DFT results

r2SCAN molecular dynamics predicts that a recoiling O atom in InGaZnO4 (layered, Ga/Zn-ordered structure, axes b < a < c, bonded to 2 Ga and 2 Zn, 182-atom cell at 0 K, kicked about 3° off the line of one of its bonds, away from that neighbour, 62° from pointing at a bonded neighbour, 102° from the c axis, on a line that passes 1.0 Å from the O atom 4.2 Å ahead, one trajectory after a recoil of 15.7 eV) (remark: may be off, as a trajectory didn't conserve energy well) has a PKA kinetic energy at t = 27.48 fs of 2.76 eV, a PKA kinetic energy at t = 42.66 fs of 1.53 eV, a PKA kinetic energy at t = 63.37 fs of 0.32 eV, a PKA kinetic energy at t = 94.01 fs of 0.12 eV, a PKA kinetic energy at t = 142 fs of 0.07 eV and a PKA kinetic energy at t = 208.6 fs of 0.24 eV. r2SCAN molecular dynamics predicts that a recoiling N atom in BN (space group F-43m) (bonded to 4 B, 184-atom cell at 0 K, kicked about 3° off [100], 52° from pointing at a bonded neighbour, on a line that passes 0.2 Å from the N atom 3.6 Å ahead, one trajectory after a recoil of 29.7 eV) has a PKA kinetic energy at t = 26.95 fs of 1.31 eV, a PKA kinetic energy at t = 39.63 fs of 0.20 eV, a PKA kinetic energy at t = 58.65 fs of 0.06 eV, a PKA kinetic energy at t = 87.87 fs of 0.03 eV and a PKA kinetic energy at t = 131.21 fs of 0.35 eV. r2SCAN molecular dynamics predicts that a primary knock-on oxygen atom in Si2N2O (sinoite structure, c < b < a, PKA bonded to 2 Si, 200-atom supercell, 0 K, recoil along [-0.15 1 0.99], 64° from the direction to a bonded neighbor, impact parameter 0.7 Å with the O atom 3.3 Å ahead, single trajectory, PKA energy 15.7 eV) has a PKA kinetic energy at t = 28.48 fs of 1.44 eV, a PKA kinetic energy at t = 41.82 fs of 0.76 eV, a PKA kinetic energy at t = 62.89 fs of 0.25 eV, a PKA kinetic energy at t = 93.68 fs of 0.08 eV, a PKA kinetic energy at t = 138.55 fs of 0.05 eV and a PKA kinetic energy at t = 209.64 fs of 0.15 eV. r2SCAN molecular dynamics predicts that a primary knock-on selenium atom in WSe2 (2H, PKA with 3 W neighbours, 150 atoms, T = 0 K, r2SCAN+rVV10 lattice, ≈3° from the reverse of one bond vector, 98° from the closest bond vector, θc = 133°, passing 2.3 Å from the Se atom 3.0 Å ahead, one run with E_PKA = 10.9 eV) has a PKA kinetic energy at t = 7.4 fs of 10.22 eV, a PKA kinetic energy at t = 9.65 fs of 9.84 eV, a PKA kinetic energy at t = 14.29 fs of 8.96 eV, a PKA kinetic energy at t = 19.17 fs of 7.98 eV, a PKA kinetic energy at t = 27.08 fs of 6.45 eV and a PKA kinetic energy at t = 42.52 fs of 4.22 eV.